Simulation summary

r²SCAN predicts that an O atom (bonded to 2 In and 1 Ga; 3.75 Å from the defect) at an O vacancy holding two H (charge +2; as one H on metal and a hydroxyl; the missing O was bonded to 1 In, 1 Ga and 2 Zn; nearest metals In at 1.8 Å, Zn at 2.0 Å, Zn at 2.2 Å, Ga at 2.4 Å and Zn at 3.6 Å) in amorphous In-Ga-Zn oxide (In:Ga:Zn = 2:1:1) (remark: such values missed their lab check; a learned potential made the glass) has a C_Q (e²qQ/h) of ¹⁷O of 5.77 MHz and an EFG asymmetry parameter η of 0.53.